DFT results

In2PSb in R3m by SevenNet-l3i5 (machine-learned potential) => volume 31.6 Å³ per atom
Ba3BPO7 in P6_3mc, -0.75% [0001] uniaxial strain by DFT (r2SCAN) => volume 16.1 Å³ per atom
Na2SnPbI6 in P4/mmm by DFT (PBEsol) => volume 46.8 Å³ per atom
NbW in Pm-3m by DFT-LDA => volume 16.3 Å³ per atom